Computed values

## Sc₃NO₃ (P2₁/m), (010) face, 4.7 Å film
HSE12 results
ionisation energy: 5.91 eV

## RuTlF₆ (R3̄m), (112̄0) face, 3.9 Å film
PBEsol results
ionisation energy: 7.45 eV

## PbSn₅Se₆ (C2/m), (010) face, 12.7 Å film
HSEsol+SOC results
ionisation energy: 4.92 eV

## HfSn₄S₉Se (Cm), freestanding sheet, 1 layer
r2SCAN+D3(BJ)-ATM results
ionisation energy: 6.51 eV

## KNaC₂ (Pnma), (010) face, 5.4 Å film
PBEsol results
ionisation energy: 4.12 eV

## In₂Ga₂BAs₅ (I4̄m2), (100) face, 7.9 Å film
optB88-vdW results
ionisation energy: 4.51 eV

## ZnHfN₂ (P3m1), (112̄0) face, 6.5 Å film
vdW-DF2 results
ionisation energy: 4.48 eV

## Si (C2/m), (001) surface, 12.5 Å film, hydrogen-capped
r2SCAN+rVV10 results
ionisation energy: 4.59 eV

## Rb2KCoH6 (Fm-3m), (110) surface, 8.8 Å film
HSE06 results
ionisation energy: 4.50 eV

## Ni₂SeS₃, substitutional tellurium on the selenium site (Te_{Se}) in a sheet, 1 in 6
GAM results
remark: doubtful
ionisation energy: 5.17 eV

## Rb₃TaSe₂Po₂ (Fmm2), (110) face, 12.7 Å film
HSE06 results
ionisation energy: 5.22 eV

## NbSe₂IBr (P1̄), freestanding sheet, 2 layers
HSE06+D3(BJ) results
ionisation energy: 5.73 eV

## K₂PdS₂ (Cmc2₁), (010) face, 17.2 Å film
PBEsol results
ionisation energy: 3.14 eV

## Ca₂SnTe₃ (P3̄m1), (112̄0) face, 13.4 Å film
HISS results
ionisation energy: 4.72 eV

## Hg₂ZnSe₃ (P3m1), (112̄0) face, 8.4 Å film
HSE06 results
ionisation energy: 5.99 eV

## Ga₆Te₂Se₃S (Cm), freestanding sheet, 2 layers
r2SCAN+D3(BJ) results
remark: doubtful
ionisation energy: 5.73 eV

## Mg₂ZnTe₃ (Cc), (010) face, 20.1 Å film
LDA results
ionisation energy: 5.84 eV

## In₅GaAs₂Sb₄ (C2), (100) face, 6.7 Å film
r2SCAN+D3(BJ)-ATM results
ionisation energy: 4.91 eV

## Pd₂GeO₆ (C2/m), freestanding sheet, 3 layers
HSEsol results
ionisation energy: 9.30 eV

## KCrS₂ (potassium chromium disulfide) (P3̄m1), (101̄0) face, 12.4 Å film
SCAN+rVV10 results
ionisation energy: 4.33 eV

## LiTlHgTe₂ (C2/m), (001) face, 9.1 Å film
HISS results
ionisation energy: 5.35 eV

## LaScO3 (P-6m2), (11-20) surface, 17.8 Å film
HSE06 results
ionisation energy: 5.75 eV

## AgZnPS4 (I-4), (100) surface, 14.2 Å film
r2SCAN results
ionisation energy: 6.29 eV

## Cu₂ZnSiSSe₃ (Cm), (010) face, 3.8 Å film
HSE06 results
ionisation energy: 6.11 eV

## CaNiAsN (P4/nmm), (100) face, 3.7 Å film
HSE06 results
ionisation energy: 3.36 eV

## B₃P₂As (P3m1), (112̄0) face, 8.1 Å film
SCAN+rVV10 results
ionisation energy: 5.78 eV

## Mg2Cd3Te5 (I-4m2), (100) surface, 6.9 Å film
r2SCAN results
ionisation energy: 5.59 eV

## W2SnS4Se2, sheet
PBEsol results
remark: doubtful
ionisation energy: 5.42 eV

## MgCuP (P6₃mc), (112̄0) face, 11.8 Å film
SCAN+rVV10 results
ionisation energy: 3.91 eV

## Mo₂SSe₂Te (Cm), freestanding sheet, 2 layers
HISS results
remark: doubtful
ionisation energy: 5.89 eV

## K₃VO₄ (tripotassium orthovanadate) (I4̄2m), (100) face, 8.3 Å film
HISS results
ionisation energy: 6.52 eV

## Ag₃PTe₄ (Pmn2₁), (110) face, 11.3 Å film
GAM results
ionisation energy: 4.82 eV